Within r2SCAN+rVV10, Sn$_5$GaMg$_4$ (space group No. 123) is found to have a formation energy of -0.04 eV per atom.
Within r²SCAN, In replacing Mg in Al$_2$MgGeO$_6$ (space group No. 15) (1 in every 4 substituted) is found to have a calculated widest gap near the Fermi level of 1.990 eV and a calculated gap between filled and empty levels of 0.325 eV.
A neutral In vacancy (site 1 of 3) in Al$_3$In$_3$P$_4$As$_2$ (space group No. 156) (supercell of 36 atoms) was studied in r2SCAN+D3(BJ) (remark: doubtful), where its net spin moment of the cell equals 0.389 μB and its largest spin moment on one atom equals 0.117 μB.
A neutral Cu vacancy in In$_3$Cu$_2$ (space group No. 164) (supercell of 30 atoms) was studied in r2SCAN+SOC, where its density of states within about 0.4 eV of the Fermi level equals 0.340 states/eV per atom.
Within r2SCAN+D4, the (11$\bar{2}$0) facet of ordered In$_{0.75}$Ga$_{0.25}$P$_{0.25}$As$_{0.75}$ (space group No. 156) (slab thickness = 4.2 Å) is found to have an ionization energy of 5.67 eV.
The (010) facet of MoLaO$_4$ (space group No. 15) (slab thickness = 11.4 Å) was studied in GGA-PBEsol, where its density of states within about 0.2 eV of the Fermi level equals 0.305 states/eV per atom, its spin polarisation near the Fermi level equals 80.41 % and its largest spin moment on one atom equals 0.838 μB.
Nb$_2$TaB$_4$ (space group No. 71) was studied in r²SCAN, where its density of states within about 0.4 eV of the Fermi level equals 0.280 states/eV per atom.
A two-dimensional (2D) nanosheet of TaZr$_2$Se$_5$Te (space group No. 8) (2-layer slab) was studied in r2SCAN+D3(BJ), where its mean distance to the nearest neighbour equals 2.658 Å, its height between the outermost atoms equals 9.894 Å and its mean spacing of the layers equals 6.393 Å.
Within r²SCAN, CuNi (space group No. 194) is found to have a lattice constant a of 2.475 Å and a lattice constant c of 8.189 Å.
A neutral Cu vacancy (site 1 of 3) in Cu$_4$Ba$_2$GeSb$_3$ (space group No. 115) (supercell size: 30 atoms, reference: pure elements) was studied in r²SCAN, where its formation energy equals 0.30 eV.
Within r²SCAN, Eu substituting for Sr (next to 4 Rh and 4 Si) in Sr2Rh2GeSi (space group P4mm) (1 in 8) is found to have a density of states within about 0.4 eV of the Fermi level of 0.668 states/eV per atom, a spin polarisation near the Fermi level of 31.14 %, a net spin moment of the cell of 7.096 μB and a largest spin moment on one atom of 6.557 μB.
Pd substituting for Au in Hf4Pt3Au (space group Pm) (1 in 4) was studied in r²SCAN, where its density of states within about 0.4 eV of the Fermi level equals 0.597 states/eV per atom.
Within GGA-PBEsol, a (001)-oriented film of Bi$_2$Pd$_5$Sr (thickness ≈ 12 Å, indices referred to the ordered cell, Pb substituted for the outermost Bi) is found to have a mean distance to the nearest neighbour of 2.753 Å, a height between the outermost atoms of 11.15 Å and a distance from a replaced site to the nearest atom of the rest of the film of 2.706 Å.
Within GGA-PBEsol, AlGa$_2$Ir$_3$ (space group No. 123) is found to have a bulk modulus of 245 GPa.
Within PBEsol+DMFT, Cr$_3$WNb$_4$N$_4$ (space group No. 38) is found to have a largest lasting moment of a d shell in the paramagnet of 0.118 μB and a largest instantaneous moment of a d shell of 1.946 μB.
Within vdW-DF-cx, the (010) facet of TaTi$_5$N$_6$ (space group No. 12) (slab thickness = 9.0 Å) is found to have a calculated band gap of 0.00 eV.
Within HISS, the (010) surface of Pt3Pd2Ga (space group C2/m) (4.2 Å film) (remark: doubtful: it includes the strain energy of another functional's geometry) is found to have a surface energy of 1.79 J/m².
A neutral Ta-on-Nb antisite (site 3 of 3) in Ta8Nb5 (space group P-1) (26-atom cell, Ta-rich) was studied in MACE-MPA-0 (machine-learned potential), where its formation energy equals 0.00 eV.
Within GGA-PBEsol, sigma-nickel diphosphate (space group No. 14) (remark: not the ground state) is found to have a largest spin moment on one atom of 1.625 μB.
Within HSE, the neutral O interstitial in Hf$_4$GePN$_2$ (space group No. 187) (supercell size: 32 atoms, reference: pure elements) (remark: doubtful: it includes the strain energy of another functional's geometry) is found to have a formation energy of -1.94 eV.
A (11-20) film of TaCo2NiSi5 (about 8 Å thick (on the ordered crystal's own axes), with Pt for the outermost Co) was studied in N12, where its calculated band gap equals 0.00 eV.
Within LDA, Cl substituting for C in α-Ta2C (space group P-3m1) (16.7% Cl) is found to have a density of states within about 0.4 eV of the Fermi level of 0.399 states/eV per atom.
A neutral S vacancy (next to 3 Hf) in Pt$_2$HfS$_2$Se$_4$ (space group No. 156) (supercell size: 36 atoms, reference: pure elements) was studied in HSE06+D3(BJ) (remark: doubtful: it includes the strain energy of another functional's geometry), where its formation energy equals 5.07 eV.
Within vdW-DF2, Zr replacing Y in Ga$_2$CuPtY (space group No. 129) (1 in every 6 substituted) (remark: doubtful: it includes the strain energy of another functional's geometry) is found to have a substitution energy of 1.43 eV.
Within HSE12, Zn$_2$SnMgO$_4$ (space group No. 8) is found to have an electron effective mass of 0.60 electron masses.
Zn replacing Al in Al$_2$CdTe$_4$ (space group No. 111) (1 in every 8 substituted) was studied in HSE, where its calculated widest gap near the Fermi level equals 2.175 eV and its calculated gap between filled and empty levels equals 0.000 eV.
The (10$\bar{1}$1) facet of In$_4$Sr$_2$Ba$_3$ (space group No. 164) (slab thickness = 13.8 Å) was studied in GGA-PBEsol, where its surface energy equals 0.59 J/m².
A neutral Na vacancy (site 1 of 2) in ordered Na$_{0.75}$Li$_{0.25}$I (space group No. 65) (supercell size: 32 atoms, reference: pure elements) was studied in r²SCAN, where its formation energy equals 3.94 eV.
The (11$\bar{2}$0) facet of ZnFrAs (space group No. 187) (slab thickness = 8.5 Å) was studied in HSE, where its calculated smallest direct gap equals 1.603 eV.
In replacing Cu in SnCu$_3$ (space group No. 194) (1 in every 18 substituted) was studied in r²SCAN, where its lattice constant a equals 5.621 Å, its lattice constant c equals 4.283 Å, its mean distance from the doped site to its 12 nearest neighbours equals 2.826 Å and its change in volume per atom equals 4.122 %.
Hf3Nb6Al5Hg (space group Cmmm) (close pair) was studied in r²SCAN, where its shortest distance between the two Hg atoms equals 2.699 Å.
Within BLYP, Ir$_3$Ba$_2$O$_9$ (space group No. 197) is found to have a density of states within about 0.4 eV of the Fermi level of 0.547 states/eV per atom.